Simulation summary

cubic inverse perovskite Ca<sub>3</sub>GeO (ε<sub>biax</sub> = +2% in the (001) plane) was studied in HSE12s (remark: doubtful), where its median optical excitation energy equals 2.746 eV.

cubic La<sub>3</sub>Cu<sub>3</sub>Sb<sub>4</sub> (I-43d, no. 220) (+1.5% biaxial strain in (110), no Poisson relaxation) was studied in r²SCAN, where its median optical excitation energy equals 2.369 eV, its E<sub>strained</sub> − E<sub>unstrained</sub> equals 5.631 meV/atom and its mean in-plane stress σ<sub>∥</sub> (positive = tensile) equals 2.468 GPa.

Within HSE06+BSE, cubic LiNbCoAl (F-43m, no. 216) (uniaxially strained by -1.6% along [110]) is found to have a median optical excitation energy of 2.605 eV.

Within r²SCAN, rhombohedral CaSbO<sub>3</sub> (R-3, no. 148) (lattice parameters set to CaBiO<sub>3</sub> values) is found to have a median optical excitation energy of 5.777 eV.

tetragonal strontium metatantalate (SrTa<sub>2</sub>O<sub>6</sub>) (P4/mmm, no. 123) (ε<sub>biax</sub> = +1% in the (001) plane) was studied in PBEsol, where its median optical excitation energy equals 6.110 eV, its E<sub>strained</sub> − E<sub>unstrained</sub> equals 3.570 meV/atom and its mean in-plane stress σ<sub>∥</sub> (positive = tensile) equals 4.402 GPa.

orthorhombic Y<sub>2</sub>Ga<sub>4</sub>AlInN<sub>8</sub> (Amm2, no. 38) was studied in r²SCAN, where its median optical excitation energy equals 6.533 eV.

Within M06-HF, NaHSe (Ama2) is found to have a median optical excitation energy of 12.80 eV.

Within PBEsol, MgAg2GeSe4 (Ama2) is found to have a median optical excitation energy of 3.131 eV and a total energy with respect to the I-4-ordered phase of 8.530 meV/atom.

SiH4 (I-43m) was studied in rev-vdW-DF2, where its median optical excitation energy equals 8.025 eV.

8H-silicon carbide (P6<sub>3</sub>mc, no. 186) was studied in TM, where its median optical excitation energy equals 7.351 eV.

RbBrI6 (R-3m) was studied in PBEsol (remark: doubtful), where its median optical excitation energy equals 2.378 eV.

Within r²SCAN, monoclinic Ba<sub>2</sub>GeS<sub>3</sub> (C2/c, no. 15) is found to have a median optical excitation energy of 4.920 eV.

rhombohedral Y<sub>2</sub>ScTiO<sub>6</sub> (R-3, no. 148) was studied in GW (G₀W₀@HSE06), where its median optical excitation energy equals 10.43 eV.

Within r²SCAN, tetragonal CdPbSeTe (P4/nmm, no. 129) is found to have a median optical excitation energy of 2.631 eV.

monoclinic MgPbHg<sub>6</sub>Se<sub>8</sub> (Pm, no. 6) was studied in r²SCAN, where its median optical excitation energy equals 3.641 eV.

Within PBEsol, rhombohedral LiCa<sub>2</sub>AgCl<sub>6</sub> (R3, no. 146) (at 2 GPa) is found to have a median optical excitation energy of 8.823 eV.